{"compound": "MnRhO4", "space_group": "P21/c", "method": "r²SCAN+U", "ΔHf [eV per atom]": -1.43}
{"compound": "SrFe2Al4Si2", "space_group": "P4/mmm", "method": "r2SCAN meta-GGA", "modulus of rigidity (G) [GPa]": 63, "modulus of elasticity in tension [GPa]": 153}
{"compound": "ordered Hf₂W₀.₅Mo₀.₅Te₂", "space_group": "Cmmm", "method": "r²SCAN+rVV10", "modulus of rigidity (G) [GPa]": 36, "modulus of elasticity in tension [GPa]": 90}
{"compound": "Zr3B3N", "space_group": "R-3m", "system": "spin-orbit: if heavy", "method": "r2SCAN meta-GGA", "electrical resistivity due to phonon scattering at 300 K in the direction of highest conductivity (r²SCAN plus any spin-orbit coupling correction) [uOhm cm]": 22.50, "ρ_max/ρ_min over directions (r2SCAN, SOC-corrected where applicable)": 1.43, "ρph(77 K) from Ziman's formula (r2SCAN, with any SOC correction) [uOhm cm]": 2.17, "(1/ρ)(dρ/dT) of the phonon-limited resistivity at 300 K in r2SCAN with any SOC correction [% per K]": 0.448, "τ_Drude(300 K) [fs]": 16.9, "r2SCAN plasma frequency [eV]": 3.40}